We ran LDA on anatase TiO2 with 1 Ti replaced by Zr in a supercell of 8 formula units ((101) film at -2% biaxial strain, space group Cm, the ideal anatase cell's axes, single domain at 0 K and fixed strain) (remark: the same calculation in r2SCAN+rVV10 missed its lab check) and found that its mean static relative permittivity is 41.5, its static dielectric constant εs normal to the film plane is 62.3, its static dielectric tensor component εaa is 60.7, its static relative permittivity along the b axis is 39.6 and its c-axis static dielectric constant is 24.3. We ran r2SCAN+rVV10 on Y-doped ferroelectric HfO2 (Pca21, 12.5% cation substitution, 3.12% of O sites vacant for charge compensation) with dopants filling adjacent (001) cation planes one after another (fully relaxed Hf28Y4O62 supercell) (remark: a more distorted form of the stress-free polar phase is lower) and found that its εr^S (static, mean) is 21.2, its κ along the long axis a (static, fixed strain) is 18.7, its static dielectric tensor component ε22 at constant strain is 21.9 and its static dielectric constant along the polar c axis at fixed strain is 22.9.